Task: estimate the DFT (r2SCAN) result for CaY2O2 (space group I4/mmm).
Answer: resistivity at 300 K of a square wire 8 nm wide in r2SCAN, with any correction for spin-orbit coupling 27.1 μΩ cm, Drude lifetime of the electrons at 300 K in r2SCAN, with any correction for spin-orbit coupling 29.1 fs, phonon-limited resistivity at 77 K by Ziman's formula in r2SCAN, with any correction for spin-orbit coupling 2.73 μΩ cm, plasma energy in r2SCAN, with any correction for spin-orbit coupling 3.12 eV, rise of the phonon-limited resistivity with temperature at 300 K 0.381 % per K and ratio of the highest to the lowest resistivity by direction in r2SCAN, with any correction for spin-orbit coupling 23.68

Task: estimate the DFT (r2SCAN) result for orthorhombic Ti₅ON₄ (space group Immm, #71).
Answer: resistivity at 300 K of a square wire 8 nm wide in r2SCAN, with any correction for spin-orbit coupling 31.1 μΩ cm, Drude lifetime of the electrons at 300 K in r2SCAN, with any correction for spin-orbit coupling 3.1 fs, phonon-limited resistivity at 77 K by Ziman's formula 3.22 μΩ cm, plasma energy in r2SCAN, with any correction for spin-orbit coupling 7.24 eV, rise of the phonon-limited resistivity with temperature at 300 K in r2SCAN, with any correction for spin-orbit coupling 0.401 % per K and ratio of the highest to the lowest resistivity by direction in r2SCAN, with any correction for spin-orbit coupling 1.22

Q: What does DFT (r2SCAN) give for hexagonal Zn₃Sr₄Si₅ (space group P6₃/mmc, #194) (spin-orbit: if heavy)?
A: The resistivity at 300 K of a square wire 8 nm wide in r2SCAN, with any correction for spin-orbit coupling is 118.5 μΩ cm.

Q: What does DFT (r2SCAN) give for γ-titanium monohydride (space group P4₂/mmc, #131)?
A: The resistivity at 300 K of a square wire 8 nm wide in r2SCAN, with any correction for spin-orbit coupling is 22.2 μΩ cm, the Drude lifetime of the electrons at 300 K in r2SCAN, with any correction for spin-orbit coupling is 14.8 fs, the phonon-limited resistivity at 77 K by Ziman's formula is 3.57 μΩ cm, the plasma energy in r2SCAN, with any correction for spin-orbit coupling is 3.27 eV, the rise of the phonon-limited resistivity with temperature at 300 K in r2SCAN, with any correction for spin-orbit coupling is 0.381 % per K and the ratio of the highest to the lowest resistivity by direction in r2SCAN, with any correction for spin-orbit coupling is 3.26.

Task: estimate the DFT (r2SCAN) result for orthorhombic Ga₂Sc₅O₂ (space group Imma, #74).
Answer: resistivity at 300 K of a square wire 8 nm wide in r2SCAN, with any correction for spin-orbit coupling 90.4 μΩ cm, Drude lifetime of the electrons at 300 K in r2SCAN, with any correction for spin-orbit coupling 11.1 fs, phonon-limited resistivity at 77 K by Ziman's formula in r2SCAN, with any correction for spin-orbit coupling 20.92 μΩ cm, plasma energy in r2SCAN, with any correction for spin-orbit coupling 1.87 eV, rise of the phonon-limited resistivity with temperature at 300 K 0.370 % per K and ratio of the highest to the lowest resistivity by direction in r2SCAN, with any correction for spin-orbit coupling 3.48

Q: What does DFT (r2SCAN) give for orthorhombic Nb₃TiC₄ (space group Cmmm, #65)?
A: The resistivity at 300 K of a square wire 8 nm wide in r2SCAN, with any correction for spin-orbit coupling is 27.7 μΩ cm, the Drude lifetime of the electrons at 300 K in r2SCAN, with any correction for spin-orbit coupling is 5.2 fs, the phonon-limited resistivity at 77 K by Ziman's formula is 2.24 μΩ cm, the plasma energy in r2SCAN, with any correction for spin-orbit coupling is 6.46 eV, the rise of the phonon-limited resistivity with temperature at 300 K in r2SCAN, with any correction for spin-orbit coupling is 0.429 % per K and the ratio of the highest to the lowest resistivity by direction in r2SCAN, with any correction for spin-orbit coupling is 1.00.

Q: What does DFT (r2SCAN) give for Nb2CuSi2 (space group Immm)?
A: The resistivity at 300 K of a square wire 8 nm wide in r2SCAN, with any correction for spin-orbit coupling is 32.0 μΩ cm, the Drude lifetime of the electrons at 300 K in r2SCAN, with any correction for spin-orbit coupling is 11.4 fs, the phonon-limited resistivity at 77 K by Ziman's formula in r2SCAN, with any correction for spin-orbit coupling is 2.87 μΩ cm, the plasma energy in r2SCAN, with any correction for spin-orbit coupling is 4.28 eV, the rise of the phonon-limited resistivity with temperature at 300 K is 0.385 % per K and the ratio of the highest to the lowest resistivity by direction in r2SCAN, with any correction for spin-orbit coupling is 1.57.

Q: What does DFT (r2SCAN) give for tetragonal Zr₂N (space group P4₂/mnm, #136)?
A: The resistivity at 300 K of a square wire 8 nm wide in r2SCAN, with any correction for spin-orbit coupling is 22.3 μΩ cm, the Drude lifetime of the electrons at 300 K in r2SCAN, with any correction for spin-orbit coupling is 11.3 fs, the phonon-limited resistivity at 77 K by Ziman's formula is 2.68 μΩ cm, the plasma energy in r2SCAN, with any correction for spin-orbit coupling is 3.98 eV, the rise of the phonon-limited resistivity with temperature at 300 K in r2SCAN, with any correction for spin-orbit coupling is 0.420 % per K and the ratio of the highest to the lowest resistivity by direction in r2SCAN, with any correction for spin-orbit coupling is 2.81.

Task: estimate the DFT (r2SCAN) result for Sr3Ga8 (space group Immm).
Answer: resistivity at 300 K of a square wire 8 nm wide in r2SCAN, with any correction for spin-orbit coupling 42.4 μΩ cm, Drude lifetime of the electrons at 300 K in r2SCAN, with any correction for spin-orbit coupling 10.5 fs, phonon-limited resistivity at 77 K by Ziman's formula in r2SCAN, with any correction for spin-orbit coupling 6.23 μΩ cm, plasma energy in r2SCAN, with any correction for spin-orbit coupling 3.76 eV, rise of the phonon-limited resistivity with temperature at 300 K in r2SCAN, with any correction for spin-orbit coupling 0.351 % per K and ratio of the highest to the lowest resistivity by direction in r2SCAN, with any correction for spin-orbit coupling 6.32

Q: What does DFT (r2SCAN) give for Zr8C3O2 (space group R-3m) (spin-orbit: if heavy)?
A: The resistivity at 300 K of a square wire 8 nm wide in r2SCAN, with any correction for spin-orbit coupling is 44.1 μΩ cm.

Task: estimate the DFT (r2SCAN) result for CrB-type YGe (space group Cmcm).
Answer: resistivity at 300 K of a square wire 8 nm wide in r2SCAN, with any correction for spin-orbit coupling 20.3 μΩ cm, Drude lifetime of the electrons at 300 K in r2SCAN, with any correction for spin-orbit coupling 11.6 fs, phonon-limited resistivity at 77 K by Ziman's formula in r2SCAN, with any correction for spin-orbit coupling 4.37 μΩ cm, plasma energy in r2SCAN, with any correction for spin-orbit coupling 3.86 eV, rise of the phonon-limited resistivity with temperature at 300 K in r2SCAN, with any correction for spin-orbit coupling 0.360 % per K and ratio of the highest to the lowest resistivity by direction 6.70

Task: estimate the DFT (r2SCAN) result for hexagonal Ru₇B₃ (space group P6₃mc, #186).
Answer: resistivity at 300 K of a square wire 8 nm wide in r2SCAN, with any correction for spin-orbit coupling 119.4 μΩ cm, Drude lifetime of the electrons at 300 K in r2SCAN, with any correction for spin-orbit coupling 4.9 fs, phonon-limited resistivity at 77 K by Ziman's formula in r2SCAN, with any correction for spin-orbit coupling 19.06 μΩ cm, plasma energy in r2SCAN, with any correction for spin-orbit coupling 2.72 eV, rise of the phonon-limited resistivity with temperature at 300 K in r2SCAN, with any correction for spin-orbit coupling 0.376 % per K and ratio of the highest to the lowest resistivity by direction in r2SCAN, with any correction for spin-orbit coupling 1.45

Q: What does DFT (r2SCAN) give for Sr2N (space group R-3m)?
A: The resistivity at 300 K of a square wire 8 nm wide in r2SCAN, with any correction for spin-orbit coupling is 28.1 μΩ cm, the Drude lifetime of the electrons at 300 K in r2SCAN, with any correction for spin-orbit coupling is 85.1 fs, the phonon-limited resistivity at 77 K by Ziman's formula in r2SCAN, with any correction for spin-orbit coupling is 1.15 μΩ cm, the plasma energy in r2SCAN, with any correction for spin-orbit coupling is 2.61 eV, the rise of the phonon-limited resistivity with temperature at 300 K in r2SCAN, with any correction for spin-orbit coupling is 0.385 % per K and the ratio of the highest to the lowest resistivity by direction is 16.32.

Q: What does DFT (r2SCAN) give for YAlC (space group Cmcm)?
A: The resistivity at 300 K of a square wire 8 nm wide in r2SCAN, with any correction for spin-orbit coupling is 41.1 μΩ cm, the Drude lifetime of the electrons at 300 K in r2SCAN, with any correction for spin-orbit coupling is 28.8 fs, the phonon-limited resistivity at 77 K by Ziman's formula in r2SCAN, with any correction for spin-orbit coupling is 1.87 μΩ cm, the plasma energy in r2SCAN, with any correction for spin-orbit coupling is 2.77 eV, the rise of the phonon-limited resistivity with temperature at 300 K is 0.459 % per K and the ratio of the highest to the lowest resistivity by direction in r2SCAN, with any correction for spin-orbit coupling is 2.28.

Q: What does DFT (r2SCAN) give for tetragonal Zr₄YN₄ (space group I4/m, #87)?
A: The resistivity at 300 K of a square wire 8 nm wide in r2SCAN, with any correction for spin-orbit coupling is 39.2 μΩ cm, the Drude lifetime of the electrons at 300 K in r2SCAN, with any correction for spin-orbit coupling is 8.8 fs, the phonon-limited resistivity at 77 K by Ziman's formula in r2SCAN, with any correction for spin-orbit coupling is 2.53 μΩ cm, the plasma energy in r2SCAN, with any correction for spin-orbit coupling is 4.13 eV, the rise of the phonon-limited resistivity with temperature at 300 K in r2SCAN, with any correction for spin-orbit coupling is 0.445 % per K and the ratio of the highest to the lowest resistivity by direction in r2SCAN, with any correction for spin-orbit coupling is 1.49.

Q: What does DFT (r2SCAN) give for tetragonal Ni₂La₃Si₂N₃ (space group I4/mmm, #139)?
A: The resistivity at 300 K of a square wire 8 nm wide in r2SCAN, with any correction for spin-orbit coupling is 35.6 μΩ cm, the Drude lifetime of the electrons at 300 K in r2SCAN, with any correction for spin-orbit coupling is 13.7 fs, the phonon-limited resistivity at 77 K by Ziman's formula is 2.72 μΩ cm, the plasma energy in r2SCAN, with any correction for spin-orbit coupling is 3.63 eV, the rise of the phonon-limited resistivity with temperature at 300 K in r2SCAN, with any correction for spin-orbit coupling is 0.410 % per K and the ratio of the highest to the lowest resistivity by direction in r2SCAN, with any correction for spin-orbit coupling is 6.03.

Q: What does DFT (r2SCAN) give for CaAg6Al6 (space group Immm)?
A: The resistivity at 300 K of a square wire 8 nm wide in r2SCAN, with any correction for spin-orbit coupling is 30.2 μΩ cm, the Drude lifetime of the electrons at 300 K in r2SCAN, with any correction for spin-orbit coupling is 15.7 fs, the phonon-limited resistivity at 77 K by Ziman's formula in r2SCAN, with any correction for spin-orbit coupling is 2.29 μΩ cm, the plasma energy in r2SCAN, with any correction for spin-orbit coupling is 4.71 eV, the rise of the phonon-limited resistivity with temperature at 300 K is 0.367 % per K and the ratio of the highest to the lowest resistivity by direction in r2SCAN, with any correction for spin-orbit coupling is 1.14.

Task: estimate the DFT (r2SCAN) result for α-zirconium.
Answer: resistivity at 300 K of a square wire 8 nm wide in r2SCAN, with any correction for spin-orbit coupling 53.7 μΩ cm, Drude lifetime of the electrons at 300 K 7.0 fs, phonon-limited resistivity at 77 K by Ziman's formula in r2SCAN, with any correction for spin-orbit coupling 7.96 μΩ cm, plasma energy in r2SCAN 4.06 eV, rise of the phonon-limited resistivity with temperature at 300 K in r2SCAN, with any correction for spin-orbit coupling 0.350 % per K and ratio of the highest to the lowest resistivity by direction in r2SCAN, with any correction for spin-orbit coupling 1.17

Q: What does DFT (r2SCAN) give for Sc2MgCu3 (space group P-3m1)?
A: The resistivity at 300 K of a square wire 8 nm wide in r2SCAN, with any correction for spin-orbit coupling is 48.4 μΩ cm, the Drude lifetime of the electrons at 300 K in r2SCAN, with any correction for spin-orbit coupling is 10.1 fs, the phonon-limited resistivity at 77 K by Ziman's formula in r2SCAN, with any correction for spin-orbit coupling is 5.45 μΩ cm, the plasma energy in r2SCAN, with any correction for spin-orbit coupling is 3.99 eV, the rise of the phonon-limited resistivity with temperature at 300 K is 0.356 % per K and the ratio of the highest to the lowest resistivity by direction in r2SCAN, with any correction for spin-orbit coupling is 1.04.

Q: What does DFT (r2SCAN) give for tetragonal Al₃ZnCa (space group I4mm, #107)?
A: The resistivity at 300 K of a square wire 8 nm wide in r2SCAN, with any correction for spin-orbit coupling is 25.7 μΩ cm, the Drude lifetime of the electrons at 300 K in r2SCAN, with any correction for spin-orbit coupling is 20.0 fs, the phonon-limited resistivity at 77 K by Ziman's formula is 1.25 μΩ cm, the plasma energy in r2SCAN, with any correction for spin-orbit coupling is 4.80 eV, the rise of the phonon-limited resistivity with temperature at 300 K in r2SCAN, with any correction for spin-orbit coupling is 0.386 % per K and the ratio of the highest to the lowest resistivity by direction in r2SCAN, with any correction for spin-orbit coupling is 4.90.

Task: estimate the DFT (r2SCAN) result for InZr4N3 (space group P63/mmc).
Answer: resistivity at 300 K of a square wire 8 nm wide in r2SCAN, with any correction for spin-orbit coupling 89.1 μΩ cm, Drude lifetime of the electrons at 300 K in r2SCAN, with any correction for spin-orbit coupling 13.0 fs, phonon-limited resistivity at 77 K by Ziman's formula in r2SCAN, with any correction for spin-orbit coupling 5.94 μΩ cm, plasma energy in r2SCAN, with any correction for spin-orbit coupling 2.47 eV, rise of the phonon-limited resistivity with temperature at 300 K 0.429 % per K and ratio of the highest to the lowest resistivity by direction in r2SCAN, with any correction for spin-orbit coupling 1.04

Q: What does DFT (r2SCAN) give for C40 niobium digermanide?
A: The resistivity at 300 K of a square wire 8 nm wide in r2SCAN, with any correction for spin-orbit coupling is 58.2 μΩ cm, the Drude lifetime of the electrons at 300 K in r2SCAN, with any correction for spin-orbit coupling is 7.2 fs, the phonon-limited resistivity at 77 K by Ziman's formula is 7.36 μΩ cm, the plasma energy in r2SCAN, with any correction for spin-orbit coupling is 3.45 eV, the rise of the phonon-limited resistivity with temperature at 300 K in r2SCAN, with any correction for spin-orbit coupling is 0.372 % per K and the ratio of the highest to the lowest resistivity by direction in r2SCAN, with any correction for spin-orbit coupling is 1.37.

Q: What does DFT (r2SCAN) give for niobium indium carbide MAX phase?
A: The resistivity at 300 K of a square wire 8 nm wide in r2SCAN, with any correction for spin-orbit coupling is 32.8 μΩ cm, the Drude lifetime of the electrons at 300 K in r2SCAN, with any correction for spin-orbit coupling is 11.3 fs, the phonon-limited resistivity at 77 K by Ziman's formula in r2SCAN, with any correction for spin-orbit coupling is 2.84 μΩ cm, the plasma energy in r2SCAN, with any correction for spin-orbit coupling is 4.24 eV, the rise of the phonon-limited resistivity with temperature at 300 K in r2SCAN, with any correction for spin-orbit coupling is 0.402 % per K and the ratio of the highest to the lowest resistivity by direction is 2.06.

Task: estimate the DFT (r2SCAN) result for Sc4Se3S2 (space group C2/m).
Answer: resistivity at 300 K of a square wire 8 nm wide in r2SCAN, with any correction for spin-orbit coupling 71.1 μΩ cm, Drude lifetime of the electrons at 300 K in r2SCAN, with any correction for spin-orbit coupling 9.3 fs, phonon-limited resistivity at 77 K by Ziman's formula in r2SCAN, with any correction for spin-orbit coupling 7.16 μΩ cm, plasma energy in r2SCAN, with any correction for spin-orbit coupling 3.17 eV, rise of the phonon-limited resistivity with temperature at 300 K 0.371 % per K and ratio of the highest to the lowest resistivity by direction in r2SCAN, with any correction for spin-orbit coupling 1.32